{"compound": "GeIrS", "space_group": "Pca2₁, orthorhombic", "method": "r²SCAN+rVV10", "net magnetic moment [μB per atom]": 0.00}
{"compound": "rorisite (CaClF)", "space_group": "P4/nmm", "method": "r²SCAN+rVV10", "formation energy [eV per atom]": -3.60}